At the PBEsol level, Ga3N2P (space group Imm2) shows a volume of 13.9 Å³ per atom.